Computed values

With BEEF-vdW, we obtain for Mn substituting for Co in CoNi3Cu4 (space group P-4m2) (1 in 4) (remark: doubtful: it includes the strain energy of another functional's geometry) an energy of substitution of -0.67 eV.

With PET-OMAD-S (machine-learned potential), we obtain for SrPdSn (space group P6̄2m, #189) a formation enthalpy of -0.75 eV/atom.

With r2SCAN meta-GGA, we obtain for a neutral missing barium atom (site 2 of 2) in BaSb (space group P6̄2m, #189) (simulation box of 36 atoms) (remark: doubtful) a total spin magnetic moment of the cell of 0.268 Bohr magnetons and a largest local magnetic moment (spin contribution) of 0.170 Bohr magnetons.

Calculations on Pd₂AgGa(110) surface (space group P4/mmm, #123) (film 8.2 angstroms in thickness) with PET-OMat-S (machine-learned potential) yield a surface formation energy of 1.00 J/m².